Calculated properties

| compound | space group | method | bulk modulus B [GPa] | lab value |
|---|---|---|---|---|
| rock-salt BaTe | Fm-3m | GGA-PBEsol | 32 | bulk modulus = 35.8 GPa |